Computed values

HSE run on YSc2N (R-3m), (11-20) surface plane, 9.7 Å thick film (remark: doubtful: it includes the strain energy of another functional's geometry) finished: surface formation energy = 1.18 J m-2
HSE run on Cd3Hg3S5Te (P3m1), neutral native Cd interstitial (Cd_i), 36-site supercell finished: calculated largest Eg near the Fermi energy = 0.570 eV, calculated gap between the highest occupied and lowest unoccupied levels = 0.570 eV
BEEF-vdW run on FrCdP (P4/nmm) finished: calculated Eg = 0.24 eV
DFT-LDA run on TiNb3Co7Cu (Cm), neutral Nb vacancy (next to 9 Co, 3 Cu, 3 Nb and 1 Ti), 36-atom cell, from the pure elements (remark: doubtful: it includes the strain energy of another functional's geometry) finished: defect formation energy = 2.50 eV